DFT results

| Formula | Symmetry | System | Functional | Remark | Result |
|---|---|---|---|---|---|
| Ru | P63/mmc | randomly placed Rh atoms on Ru sites, 6.2 per 100 lattice sites | DFT-PBEsol | - | density of states at the Fermi level 0.91 states/(eV atom) |
| In-adatom-stabilized clean InN(0001)-(2×2) surface | - | reaction HCl(g) → Cl* + H* (dissociative adsorption; Cl goes to the In adatom and H to the In rest atom) at an adatom and the nearest rest atom (bare In and bare In), periodic surface cell, 1.30 nm² | rev-vdW-DF2//r2SCAN+rVV10 | not checked against measurements; its electronic state is in doubt; the path was followed in a higher electronic state | E_rxn (product vs. separated reactants) -1.52 eV |
| second transition state in the aqueous cleavage of the Si-O bond of SiF3-OAl(OH)3⁻ (a cluster model of a silicate of Al) by H3PO4 | - | 3 further explicit waters, etchant at 1 mol/L, associative path; at this point: H transfer | B3LYP-D4/C-PCM | - | Si-O bond distance (bond to the leaving group) 1.666 Å; magnitude of the imaginary frequency ν‡ 450 1/cm |
| W diffusion along the coincidence interface of Ru(0001) with N-terminated wurtzite AlN(000-1) | - | matched at 4:3 surface cells, rotated by 30°, AlN strained by 0.5% and 0.5% | DFT-PBEsol | the same calculation in r2SCAN missed its lab check; an idealized interface | activation energy Q for diffusion parallel to [2-1-10], incl. any defect formation 3.59 eV; activation energy Q for diffusion parallel to [01-10], incl. any defect formation 3.59 eV; activation energy in the easiest direction minus the bulk value -1.97 eV; effective boundary activation energy with segregation, Qgb + E_seg, minus the bulk activation energy (lowest-Q direction) -2.55 eV |
| rutile stannic oxide | P42/mnm | W_Sn center, charge +1, spin 1/2, about D2h symmetry | DD-PBE0 on HSE06 geometries | sensitive to the k-mesh | spin population summed over all O atoms 0.18 electrons; spin population summed over all Sn atoms 0.07 electrons; spin population summed over all W atoms 0.75 electrons |
| Hf(NEtMe)4 adsorbed on bare Pd(111) | - | molecularly adsorbed at 0.61 per nm² | vdW-DF2 | the same calculation in r2SCAN+rVV10 missed its lab check | adsorption energy E_ads (negative = exothermic) -1.81 eV |
| Mo | Im-3m | cleavage through a sheet of Be on Mo sites in the (100) plane, 2.52 Be per nm² or 1 per 4 primitive cells of the plane, neutral cell, cut between atomic planes 1.58 Å apart, with Be on the relaxed surface after cleaving | DFT (r2SCAN) | r2SCAN probably overstates the clean faces' magnetism | electron work function (of the face with Be) 3.62 eV |
| 2×1-reconstructed (100) face of silicon with one hydrogen atom chemisorbed on every dimer atom | - | band of the skeletal bend at C bonded to three C and Ru (the higher in wavenumber of 2 such; 2 modes per cell) at the reacting site after the step Si-H* + Ru(EtCp)(dmpd) → Si-Ru(EtCp)* + Hdmpd (dmpd = 2,4-dimethylpentadienyl), supercell cross-section 1.2 nm² | DFT-PBEsol | not checked against measurements; the product may have lower forms; rough, from few k-points | infrared intensity per cell, sum of the two in-plane polarizations 110 km/mol |
| dissociation of adsorbed HI into adsorbed H and I on Rh(111) with 7.0 preadsorbed Cl atoms per nm² | - | cell cross-section 1.01 nm^2 | optB88-vdW//rev-vdW-DF2 | the same calculation in rev-vdW-DF2 missed its lab check on clean surfaces' barriers | activation barrier for the back reaction starting from separately adsorbed products 1.07 eV |
| 2H-aluminum nitride | - | Hf_Al–Hf_Al pair, charge +1, spin 1/2, about Cs symmetry, nucleus: N with 2 Al at 1.85 to 1.87 Å and 2 Hf at 2.05 Å, 2.05 Å from the atom with the most spin | hybrid DFT (HSE06) | - | ¹⁴N Fermi contact hyperfine constant 0.82 MHz; ¹⁴N anisotropic hyperfine constant b (A∥ = a + 2b) 2.55 MHz; ¹⁴N nuclear quadrupole coupling constant 0.92 MHz; quadrupolar asymmetry parameter ηQ 0.00; N↑ − N↓ in the atom's Voronoi cell 0.068 electrons; l = 1 component of the spin population in the atom's PAW sphere 0.017 electrons |
| [WF3(OH)2(H2O)]⁻(aq) | - | S = 1 state in an octahedral environment | ωB97M-V/SMD//B3LYP-D4 with no outer waters | a species may have a lower form | IAO net charge q(W) 1.83 e; IAO atomic charge averaged over the F ligands -0.67 e; IAO group charge averaged over the hydroxide ligands -0.51 e; aqua ligand charge (IAO) 0.19 e; max q_IAO(H) 0.441 e; unpaired spin population on the W atom 1.82 |
| Ti2AlC | P63/mmc | Re migration by the vacancy mechanism, on Al's site, paired with a vacancy of Al | DFT (r2SCAN) | not checked against measurements; activation energies built on it missed their lab check | in-plane migration barrier, (001) plane 0.86 eV; highest saddle-point energy for solute jumps, relative to the most stable solute–vacancy pair 0.86 eV |